Within revPBE, HfTiN2 (space group P4/mmm) (+2% biaxial strain in the (001) plane) is found to have a D(E) averaged from about 0.2 eV below to about 0.2 eV above E_F of 0.450 states/eV per atom, an average Fermi velocity of 6.841 10⁵ m/s and an average of the two in-plane principal stresses (tension taken as positive) of 10.39 GPa.
Within SCAN, RuTaO4 (space group Cmmm) is found to have a D(E) averaged from about 0.2 eV below to about 0.2 eV above E_F of 0.309 states/eV per atom, a near-E_F spin polarization of -72.84 % and a max. atomic spin moment m_s of 0.858 μB.
rhombohedral CrFe₃O₆ (space group #146) was studied in DFT-PBEsol, where its calculated energy gap equals 0.31 eV.
hexagonal Co₂IP (space group #187) (in the unit cell of Mn₂PI) was studied in DFT-PBE (remark: doubtful), where its magnetization M equals 0.61 Bohr magnetons per atom.
Within DFT-PBEsol, rhombohedral Ag₇CuO₄ (space group #166) is found to have a V/N of 16.6 Å³ per atom.
Within SevenNet-l3i5 (machine-learned potential), trigonal AuInNi (space group #156) is found to have a V/N of 17.2 Å³ per atom.
Within WC, tetragonal ordered Ge₀.₅Si₀.₅O₂ (space group #82) is found to have a V/N of 14.6 Å³ per atom.
monoclinic GeN₂OSi (space group #9) (under biaxial strain of +3% in the (010) plane, other dimensions fixed) was studied in HSE06@PBE, where its calculated minimum direct energy gap equals 4.771 eV.
monoclinic AlAsIn₂N₂ (space group #6) (biaxial ε_∥ = +0.8%, (010) plane) was studied in MACE-MPA-0 (machine-learned potential), where its V/N equals 17.5 Å³ per atom.
Within DFT-r2SCAN, GeBi2In2Te7 (space group P-3m1) is found to have a calculated energy gap of 0.00 eV.
Within PET-OMat-S (machine-learned potential), stishovite (O₂Si) (space group #136) is found to have an elastic constant C44 of 228.8 GPa, a Poisson's ratio (Hill) of 0.201, a longitudinal wave velocity of the polycrystalline aggregate of 11.32 km s⁻¹, a polycrystalline transverse sound velocity of 6.925 km s⁻¹ and a θ_D^el of 1136 K. In the lab, it shows a C44 of 252 GPa (stishovite (rutile structure), 298 K), a Poisson's ratio of 0.217 (stishovite, 298 K, isotropic aggregate average from single-crystal elastic constants), a longitudinal speed of sound of 11.92 km/s (stishovite, 300 K), a transverse speed of sound of 7.405 km/s (stishovite, single crystal, 298 K, Hill average from single-crystal constants, Brillouin scattering) and a Debye temperature of 1217 K (stishovite, 298 K, from elastic constants, from room-temperature elastic moduli).
Within non-SCC DFTB (tight binding), 2H-CSi (space group #186) (from an initial WZ structure) is found to have an elastic constant C44 of 163.2 GPa and a relative total energy (P63mc phase taken as zero) of 10.78 meV atom⁻¹.
Within WC, trigonal AlCuNi (space group #156) is found to have a D(E) averaged from about 0.2 eV below to about 0.2 eV above E_F of 0.457 states/eV per atom.
K2SeO (space group P63mc) was studied in PET-OMat-S (machine-learned potential), where its V/N equals 27.0 Å³ per atom.
hexagonal RhRu₃ (space group #187) was studied in MACE-MPA-0 (machine-learned potential), where its bulk modulus B_0 equals 337 GPa.
cubic BaO₆SrTi₂ (space group #225) was studied in DFT-PBE (remark: doubtful), where its harmonic average of the effective mass of holes over crystal directions equals 1.183 mₑ.